Simulation summary

We ran r2SCAN on tetragonal intermetallic WMnIr<sub>2</sub> [P4/mmm] and found that its calculated E<sub>g</sub> is 0.00 eV.

When La2ZnSnO6 [R-3] is calculated with r2SCAN, the hull distance is 38 meV/atom, the cohesive energy E<sub>c</sub> is 5.72 eV/atom, the crystal density is 7.10 g/cc and the formation energy per atom including spin-orbit coupling is -2.755 eV/atom.

When Ni8Al [I4/mmm] is calculated with r2SCAN (remark: metallic, and in good metals electrons carry most of the heat), the Pugh's ratio B/G is 2.08, the longitudinal sound velocity v<sub>L</sub> is 6.35 km/s, the shear wave velocity is 3.44 km/s, the mean sound speed is 3.84 km/s, the T<sub>D</sub> is 518 K and the minimum lattice thermal conductivity is 1.5 W m-1 K-1.

We ran r2SCAN on monoclinic intermetallic La<sub>4</sub>MnZn [C2/m] and found that its EFG V<sub>zz</sub> (Mn) is 1.68 ×10²¹ V/m², its η of the EFG at Mn is 0.62, its abs(C<sub>Q</sub>) for Mn is 13.4 MHz, its highest Mn NQR frequency is 3.77 MHz, its EFG V<sub>zz</sub> (Zn) is 1.83 ×10²¹ V/m² and its η of the EFG at Zn is 0.36.